Simulation summary

formula & space group & functional & absorption cross section per unit volume of a small sphere in water from 400 to 700 nm [μm²/μm³] & absorption cross section per unit volume of a small sphere in water from 700 to 1350 nm [μm²/μm³] \\
\hline
Sn3IrSr & I4mm, No. 107 & r2SCAN meta-GGA & 18 & 4.8 \\